compound; space group; system; theory; result
gadolinium osmium silicide GdOs2Si2; No. 139; (100) slab, 8.3 Å thin film; HSE06; calculated band gap 0.0 eV
Mg4Au6InHg; P2/m; -; PBEsol; "electronic density of states near the Fermi level (within about 0.4 eV) 0.253 states/eV per atom; highest Gamma-point phonon wavenumber of the calculated cell 253.3 cm-1"
HfRhPtZn intermetallic; No. 119; Ni at the Pt position, 1/8 substitution; r2SCAN; electronic density of states near the Fermi level (within about 0.4 eV) 0.292 states/eV per atom
calcium niobium nickel arsenide Ca2NbNi3As4; No. 21; La at the Ca position, 1/6 substitution; r2SCAN+SOC; electronic density of states near the Fermi level (within about 0.4 eV) 0.476 states/eV per atom